DFT results

formula & symmetry & method & remark & mixing energy relative to TiBr$_2$I and TiCl$_2$I in the Cmcm structure [meV/atom] \\
\hline
Ti$_2$BrCl$_3$I$_2$ & Pm & N12 & doubtful: it includes the strain energy of another functional's geometry & -2.972 \\